Formula  Symmetry  Case  Method  Remark  Result
wurtzite gallium(III) nitride  P6_3mc, no. 186  complex of Al at the Ga position and P at the N position (Al(Ga)–P(N)), μ_tot(q = +1) = 1 μB, μ_tot(q = 0) = 0 μB  DD-r2SCAN  the pair isn't bound at some charges; such values missed their lab check  E_em^vert (e⁻ capture, initial q = +1) 2.82 eV; vertical excitation energy from the VBM to the defect level, initial charge state +1 0.87 eV
hexagonal lanthana  P-3m1, no. 164  C at the La position (C(La)), μ_tot(q = +1) = 0 μB, μ_tot(q = 0) = 1 μB  HISS  one charge is never the lowest (negative U); the host also self-traps holes; such values missed their lab check  vertical emission energy for radiative capture of a hole by the defect in charge state 0 4.21 eV
polar o-phase HfO2 (Pca21, No. 29) with anion-site fractions of 3.12% N and 3.12% H  -  unstrained Hf32O60N2H2 supercell  r2SCAN+rVV10  not checked against measurements  a-axis lattice constant 5.226 angstrom; lattice parameter b 5.020 angstrom; cell length c 5.056 angstrom
product complex of the gas-phase ligand exchange Rh(acac)(cod) + SiH3N(CH3)2 → Rh(N(CH3)2)(cod) + SiH3OC(CH3)(CHC(CH3)(O))  -  singlet; acac: acetylacetonate, cod: 1,5-cyclooctadiene  ωB97X-D3(BJ)  -  interatomic distance R(Rh-O) for the bond cleaved during the reaction 3.90 angstrom; Mayer bond order of the Rh–O bond broken in the reaction 0.00; interatomic distance R(Si-N) for the bond cleaved during the reaction 1.85 angstrom; Mayer bond order of the Si–N bond broken in the reaction 0.80; Rh–N distance (bond formed in the reaction) 2.15 angstrom; Mayer bond order of the new Rh–N bond made by the reaction 0.32
cubic indium(III) phosphide  F-43m, no. 216  As at the In position (As(In)), charge +1, spin 1/2, about Td symmetry, nucleus: P with 1 As at 2.47 Å and 3 In at 2.60 Å, with the most spin, mean of 4 alike  PBEsol on HSE06 geometries  the isotropic part lacks core polarization; in a test radical the isotropic part was over 25% off the all-electron value  ³¹P Fermi contact hyperfine constant 199 MHz; b(³¹P) (A∥ = a + 2b) 46.9 MHz
vacant O site near the boundary between non-crystalline ZrO2 and non-crystalline SiO2  -  layer: amorphous ZrO2, distance from interface 2: 3.0 Å, bonded atoms: 4 Zr  HSE  one site in one model; a metastable level; the glass itself may hold the carrier; this method missed its lab check  (+1/0) charge transition level above the a-ZrO2 VBM 4.39 eV; depth of the (+1/0) defect level below the conduction band edge of amorphous ZrO2 0.67 eV; (+1/0) charge transition level above the a-SiO2 VBM 4.90 eV; depth of the (+1/0) defect level below the conduction band edge of amorphous SiO2 2.57 eV
Ir-Al compound IrAl  Pm-3m, no. 221  W diffusion via vacancies, substitutional on the Ir site, paired with V_Ir  optB86b-vdW on r2SCAN geometries  not checked against measurements; a structure wasn't relaxed in its final electronic state; an upper bound; activation energies built on it missed their lab check  activation energy for migration in three dimensions 4.55 eV; peak energy of the highest impurity–vacancy exchange step, measured from the most strongly bound impurity–vacancy pair 4.29 eV
3C-SiC (F-43m) with Mn on 3.12% of the C sites (1.5×10²¹ cm⁻³)  -  periodic array of neutral dopants, at the undoped r2SCAN lattice, site symmetry m, no spin-orbit coupling  LAK on r2SCAN geometries  not checked against measurements; another form is close in energy, and other methods may prefer it; the valence band edge is ill-defined  shift on doping of the fourth-lowest level into which the valence band edge splits (minority spin) 0.546 eV; spectral weight of the fourth-lowest level into which the valence band edge splits (minority spin) 13 %
initially clean Ag(111) after adsorption of 10.4 F atoms per nm²  -  reaction HF(g) → F(surface) + 1/2 H2(g), 0.86 nm² surface cell  rev-vdW-DF2//r2SCAN+rVV10  r2SCAN+rVV10 missed its lab check; a rebuilt layer, which a real surface needn't reach  average reaction energy from zero to this coverage 0.44 eV
antipolar orthorhombic (Pbca) Hf0.5Zr0.5O2 with Be on 3.12% of the cation sites and compensating vacancies on 1.56% of the O sites  -  clamped to the polar phase's (111) plane at -2% biaxial strain, in its own lowest orientation, one quasi-random Zr16Hf15BeO63 cell  r²SCAN  not checked against measurements  film energy relative to the polar orthorhombic phase (Pca2_1) film -14.1 meV per formula unit
monoclinic HfO2  P21/c  Mg on Hf's site next to interstitial Cu, charge +2, spin 1/2, about C1 symmetry, nucleus: Hf with 7 O at 2.06 to 2.18 Å, 2.17 Å from the atom with the most spin  DD-PBE0 on HSE06 geometries  hardly checked against measurements for such a metal; the isotropic part lacks core polarization  isotropic hyperfine coupling constant of ¹⁷⁷Hf -16.9 MHz; ¹⁷⁷Hf dipolar HFC A_dip (A∥ = A_iso + 2A_dip) -0.70 MHz
isolated P adatom on the clean, W-terminated WC(0001) surface  -  -  RPBE  the same calculation in r2SCAN+rVV10 missed its lab check on barriers  activation energy for adatom hopping along the easiest direction 0.620 eV